Computed values

formula, system, method, remark, initial-state In 1s binding-energy shift (relative to its element's mean in the defect-free film) [eV], initial-state In 1s binding-energy shift (relative to the same atom without the defect) [eV]
amorphous 1:1:2 indium-gallium-zinc oxide, "In atom (bonded to 5 O; 3.28 Å from the defect) at interstitial H (charge -1; as H on metal; nearest metals Zn at 1.7 Å, Ga at 1.7 Å, Zn at 2.9 Å, Zn at 3.0 Å and In at 3.3 Å)", DFT (r2SCAN), "not checked against measurements; a learned potential made the glass; usually not the lowest form at this charge; includes a lasting rearrangement of the glass; without the cell's charged background, about 0.2 eV higher per unit of positive charge; with the core hole its sign may differ", -0.04, -0.31
amorphous 2:1:1 indium-gallium-zinc oxide, "In atom (bonded to 6 O; 2.79 Å from the defect) at interstitial H (charge +1; as a hydroxyl; nearest metals In at 2.6 Å, In at 2.8 Å, Ga at 2.8 Å, In at 2.9 Å and Ga at 3.1 Å)", DFT (r2SCAN), "not checked against measurements; a learned potential made the glass; without the cell's charged background, about 0.2 eV higher per unit of positive charge; with the core hole its sign may differ", 0.24, 0.33
amorphous In-Ga-Zn oxide (In:Ga:Zn = 4:2:3), "In atom (bonded to 5 O; 3.67 Å from the defect) at an O vacancy holding one H (charge -1; as H on metal; the missing O was bonded to 3 In and 1 Zn; nearest metals In at 1.9 Å, In at 2.2 Å, In at 2.2 Å, In at 2.4 Å and Zn at 2.9 Å)", DFT (r2SCAN), "not checked against measurements; a learned potential made the glass; it may ionize in a larger cell; metals trap two of the electrons, and in HSE06 such forms are almost never as stable as charge +1; without the cell's charged background, about 0.2 eV higher per unit of positive charge; with the core hole its sign may differ", -0.18, -0.14
amorphous ternary oxide containing indium and gallium in a mole ratio of 3 to 1, "In atom (bonded to 5 O; 3.85 Å from the defect) at an O vacancy (charge +2; the missing O was bonded to 2 In and 1 Ga; nearest metals In at 2.1 Å, Ga at 2.4 Å, In at 2.8 Å, In at 3.1 Å and In at 3.5 Å)", DFT (r2SCAN), "not checked against measurements; a learned potential made the glass; includes a lasting rearrangement of the glass; without the cell's charged background, about 0.2 eV higher per unit of positive charge; with the core hole its sign may differ", 0.41, 0.24
amorphous ternary oxide containing indium and zinc in a mole ratio of 1 to 3, "In atom (with a share of the trapped electrons; neighbours O at 2.13, 2.15, 2.27 and 2.35 Å; nearest metal Zn at 2.70 Å; 6.16 Å from the defect) at interstitial H (charge -1; as a hydroxyl; nearest metals Zn at 2.4 Å, In at 2.5 Å, Zn at 2.6 Å, In at 2.6 Å and Zn at 2.8 Å)", DFT (r2SCAN), "not checked against measurements; a learned potential made the glass; metals trap two of the electrons, and in HSE06 such forms are almost never as stable as charge +1; includes a lasting rearrangement of the glass; without the cell's charged background, about 0.2 eV higher per unit of positive charge; with the core hole its sign may differ", 0.12, 0.06
amorphous ternary oxide containing indium and gallium in a mole ratio of 2 to 1, "In atom (bonded to 6 O; 3.47 Å from the defect) at an O vacancy (charge +2; the missing O was bonded to 2 In and 1 Ga; nearest metals Ga at 1.8 Å, In at 2.5 Å, In at 2.6 Å, In at 2.9 Å and In at 3.4 Å)", DFT (r2SCAN), "not checked against measurements; a learned potential made the glass; includes a lasting rearrangement of the glass; without the cell's charged background, about 0.2 eV higher per unit of positive charge; with the core hole its sign may differ", 0.56, 0.06
amorphous 2:2:1 indium-gallium-zinc oxide, "In atom (bonded to 6 O; 2.45 Å from the defect) at interstitial H (charge -1; as a hydroxyl; nearest metals Ga at 2.4 Å, In at 2.4 Å, Zn at 2.5 Å, Zn at 2.7 Å and In at 3.1 Å)", DFT (r2SCAN), "not checked against measurements; a learned potential made the glass; metals trap two of the electrons, and in HSE06 such forms are almost never as stable as charge +1; includes a lasting rearrangement of the glass; without the cell's charged background, about 0.2 eV higher per unit of positive charge; with the core hole its sign may differ", -0.26, -0.03
amorphous 3:1:2 indium-gallium-zinc oxide, "In atom (bonded to 6 O; 3.12 Å from the defect) at interstitial H (charge +1; as a hydroxyl; nearest metals Zn at 2.3 Å, Ga at 2.4 Å, Zn at 2.7 Å, In at 2.8 Å and Ga at 2.9 Å)", DFT (r2SCAN), "not checked against measurements; a learned potential made the glass; without the cell's charged background, about 0.2 eV higher per unit of positive charge; with the core hole its sign may differ", 0.14, 0.09
amorphous In-Zn oxide (In:Zn = 2:1), "In atom (bonded to 5 O; 3.94 Å from the defect) at an O vacancy (charge +2; the missing O was bonded to 1 In and 3 Zn; nearest metals Zn at 2.0 Å, Zn at 2.0 Å, Zn at 2.3 Å, In at 2.7 Å and In at 3.3 Å)", DFT (r2SCAN), "not checked against measurements; a learned potential made the glass; without the cell's charged background, about 0.2 eV higher per unit of positive charge; with the core hole its sign may differ", 0.32, 0.30
amorphous ternary oxide containing indium and zinc in a mole ratio of 1 to 2, "In atom (bonded to 5 O; 3.78 Å from the defect) at interstitial H (charge -1; as H on metal; nearest metals Zn at 1.7 Å, Zn at 1.8 Å, In at 2.1 Å, Zn at 3.1 Å and Zn at 3.7 Å)", DFT (r2SCAN), "not checked against measurements; a learned potential made the glass; usually not the lowest form at this charge; without the cell's charged background, about 0.2 eV higher per unit of positive charge; with the core hole its sign may differ", 0.25, 0.01
amorphous 10:1:1 indium-gallium-zinc oxide, "In atom (bonded to 4 O; 3.83 Å from the defect) at interstitial H (charge +1; as a hydroxyl; nearest metals Zn at 2.2 Å, In at 2.6 Å, In at 2.7 Å, In at 2.8 Å and In at 2.9 Å)", DFT (r2SCAN), "not checked against measurements; a learned potential made the glass; without the cell's charged background, about 0.2 eV higher per unit of positive charge; with the core hole its sign may differ", 0.15, 0.10
amorphous 2:3:1 indium-gallium-zinc oxide, "In atom (bonded to 5 O; 3.92 Å from the defect) at an O vacancy holding two H (charge 0; as two H on metals; the missing O was bonded to 2 In, 1 Ga and 1 Zn; nearest metals In at 1.8 Å, Ga at 2.1 Å, Zn at 2.4 Å, In at 2.4 Å and In at 3.4 Å)", DFT (r2SCAN), not checked against measurements; a learned potential made the glass; with the core hole its sign may differ, 0.29, 0.04